{"compound": "bare β-Si3N4(10-10)", "system": "etch step F2(g) → 2 F (each on 1 Si), with the surface's N-Si and N-Si and N-Si parted (F2 breaking its F-F bond), 1.32 nm² cell", "method": "r2SCAN+rVV10", "remark": "not checked against measurements; no saddle was found", "activation energy relative to the start of the reaction path [eV]": 0.00}